At the r²SCAN level, a Zn atom (bonded to 3 O; to 4 O without the defect; 3.34 Å from the defect) at an O vacancy (charge +2; the missing O was bonded to 4 Zn; nearest metals Zn at 2.0 Å, Zn at 2.4 Å, Zn at 2.8 Å, Zn at 2.8 Å and Zn at 3.1 Å) in amorphous In-Zn-O with In:Zn = 1:2 (remark: such values missed their lab check; a learned potential made the glass; includes a lasting rearrangement of the glass) shows a C_Q (e²qQ/h) of ⁶⁷Zn of 54.6 MHz and a quadrupole asymmetry parameter η of 0.27.

According to LAK on r2SCAN geometries, a Zn atom (bonded to 5 O; 4.00 Å from the defect) at an O vacancy holding one H (charge -1; as H on metal; the missing O was bonded to 1 In, 1 Ga and 2 Zn; nearest metals Zn at 1.5 Å, Ga at 1.7 Å, Zn at 2.0 Å, In at 2.6 Å and Ga at 3.5 Å) in amorphous mixed oxide of indium, gallium and zinc in the atomic proportions 1:3:6 (remark: such values missed their lab check; a learned potential made the glass; metals trap two of the electrons, and in HSE06 such forms are almost never as stable as charge +1) has a C_Q (e²qQ/h) of ⁶⁷Zn of 16.7 MHz.

At the HSE06 on r2SCAN geometries level, a Zn atom (bonded to 4 O; 3.16 Å from the defect) at interstitial H (charge -1; as H on metal; nearest metals Zn at 1.6 Å, Zn at 1.6 Å, Zn at 2.8 Å, Zn at 2.9 Å and Zn at 3.2 Å) in amorphous Ga-Zn-O with Ga:Zn = 1:5 (remark: such values missed their lab check; a learned potential made the glass; usually not the lowest form at this charge; includes a lasting rearrangement of the glass; the sign means little, as η is near 1) shows a C_Q (e²qQ/h) of ⁶⁷Zn of -15.6 MHz.

At the r²SCAN level, a Zn atom (bonded to 4 O; 2.39 Å from the defect) at interstitial H (charge -1; as a hydroxyl; nearest metals Zn at 2.3 Å, Zn at 2.4 Å, Zn at 2.4 Å, Zn at 2.7 Å and Ga at 2.9 Å) in amorphous Ga-Zn-O with Ga:Zn = 1:2 (remark: such values missed their lab check; a learned potential made the glass; it may ionize in a larger cell; metals trap two of the electrons, and in HSE06 such forms are almost never as stable as charge +1; includes a lasting rearrangement of the glass) shows a C_Q (e²qQ/h) of ⁶⁷Zn of -24.6 MHz and a quadrupole asymmetry parameter η of 0.22.

According to r²SCAN, a Zn atom (bonded to 4 O; 3.64 Å from the defect) at an O vacancy (charge 0; the missing O was bonded to 1 In and 3 Zn; nearest metals Zn at 1.5 Å, Zn at 2.0 Å, Zn at 2.4 Å, In at 2.5 Å and Zn at 3.1 Å) in amorphous In-Zn-O with In:Zn = 1:5 (remark: such values missed their lab check; a learned potential made the glass) has a C_Q (e²qQ/h) of ⁶⁷Zn of 19.8 MHz and a quadrupole asymmetry parameter η of 0.58.

At the r²SCAN level, a Zn atom (bonded to 4 O; 3.64 Å from the defect) at an O vacancy holding one H (charge +1; as H on metal; the missing O was bonded to 1 Ga and 3 Zn; nearest metals Zn at 1.7 Å, Zn at 2.0 Å, Ga at 2.1 Å, Zn at 2.9 Å and Ga at 3.4 Å) in amorphous Ga-Zn-O with Ga:Zn = 1:1 (remark: such values missed their lab check; a learned potential made the glass; the sign means little, as η is near 1) shows a C_Q (e²qQ/h) of ⁶⁷Zn of -28.2 MHz and a quadrupole asymmetry parameter η of 1.

According to r²SCAN, a Zn atom (bonded to 4 O at 1.90 to 2.26 Å) in amorphous Ga-Zn-O with Ga:Zn = 2:1 (defect-free, quenched sample 4) (remark: such values missed their lab check; a learned potential made the glass) has a C_Q (e²qQ/h) of ⁶⁷Zn of 23.9 MHz and a quadrupole asymmetry parameter η of 0.12.

At the LAK on r2SCAN geometries level, a Zn atom (bonded to 5 O; 3.37 Å from the defect) at interstitial H (charge -1; as H on metal; nearest metals Zn at 1.6 Å, Zn at 1.7 Å, Zn at 2.0 Å, Zn at 2.6 Å and Zn at 3.4 Å) in amorphous In-Zn-O with In:Zn = 1:3 (remark: such values missed their lab check; a learned potential made the glass; usually not the lowest form at this charge) shows a C_Q (e²qQ/h) of ⁶⁷Zn of 16.2 MHz.

At the r²SCAN level, a Zn atom (bonded to 4 O at 1.88 to 2.23 Å) in amorphous mixed oxide of indium, gallium and zinc in the atomic proportions 2:1:3 (defect-free, quenched sample 4) (remark: such values missed their lab check; a learned potential made the glass) shows a C_Q (e²qQ/h) of ⁶⁷Zn of 28.0 MHz and a quadrupole asymmetry parameter η of 0.69.